Computed values

Al₅Ti (space group C2/m) / r2SCAN meta-GGA / avg. NN distance at the Ti site (12 neighbors) 2.825 Å